Within CCSD(T)//ωB97X-D3(BJ), the dissociative attachment process e + WOS → S⁻ + WO in the gas phase (remark: not checked against measurements; some of this molecule's thresholds have a large triples correction; a ground state's spin is unsure) is found to have an E_th (thermochemical, 0 K) of 2.67 eV. Within ωB97M-V//ωB97X-D3(BJ), the dissociative attachment process e + TiF2(NH2) → F⁻ + TiF(NH2) in the gas phase (remark: not checked against measurements) is found to have an E_th (thermochemical, 0 K) of 3.13 eV. dissociative attachment (e + YCl → Y + Cl⁻, gas phase) was studied in PBE0-D3(BJ)//ωB97X-D3(BJ) (remark: not checked against measurements; an atom's spin-orbit lowering may be too small), where its E_th (thermochemical, 0 K) equals 1.60 eV. Within r2SCAN-D4//ωB97X-D3(BJ), dissociative electron ionisation of an isolated CF3CF2CH3 molecule into CH3CF2⁺, neutral CF3 and 2 outgoing electrons (parent molecule: 1,1,1,2,2-pentafluoropropane) is found to have an E_th (thermochemical, 0 K) of 11.52 eV. Within PBE0-D3(BJ)//ωB97X-D3(BJ), the gas-phase dissociative electron attachment e⁻ + RhCp(CO)(PF3) → Rh(CO)(PF3) + Cp⁻ (remark: not checked against measurements) is found to have an E_th (thermochemical, 0 K) of 2.01 eV. the Br⁻ + WCl⁺ ion-pair channel of gas-phase WClBr under electron impact was studied in CCSD(T)//ωB97X-D3(BJ) (remark: not checked against measurements; a ground state's spin is unsure), where its E_th (thermochemical, 0 K) equals 8.51 eV. the gas-phase dissociative electron attachment e⁻ + MgCpBr → MgBr⁻ + Cp was studied in r2SCAN-D4//ωB97X-D3(BJ) (remark: not checked against measurements), where its E_th (thermochemical, 0 K) equals 1.97 eV. Within PBE0-D3(BJ)//ωB97X-D3(BJ), the gas-phase dissociative ionization e⁻ + Sb(OMe) → Sb⁺ + OCH3 + 2 e⁻ (remark: not checked against measurements; an atom's spin-orbit lowering may be too small) is found to have an E_th (thermochemical, 0 K) of 11.12 eV. Within r2SCAN-D4//ωB97X-D3(BJ), the gas-phase dissociative electron attachment e⁻ + IrCp(NCMe) → Ir(NCMe)⁻ (as loosely held pieces) + Cp (NCMe: acetonitrile) (remark: not checked against measurements) is found to have an E_th (thermochemical, 0 K) of 2.86 eV. the gas-phase dissociative electron attachment e⁻ + SiMe2(OEt) → SiMe(OEt) + CH3⁻ was studied in B2GP-PLYP-D3(BJ)//ωB97X-D3(BJ) (remark: not checked against measurements), where its E_th (thermochemical, 0 K) equals 2.23 eV. Within ωB97M-V//ωB97X-D3(BJ), the As⁺ + OH⁻ ion-pair channel in electron collisions with gas-phase As(OH) (remark: not checked against measurements; an atom's spin-orbit lowering may be too small) is found to have an E_th (thermochemical, 0 K) of 11.14 eV. the gas-phase dissociative ionization e⁻ + TiCpH3 → TiCpH2⁺ (rearranged) + H + 2 e⁻ was studied in CCSD(T)//ωB97X-D3(BJ) (remark: not checked against measurements; some of this molecule's thresholds have a large triples correction), where its E_th (thermochemical, 0 K) equals 8.99 eV.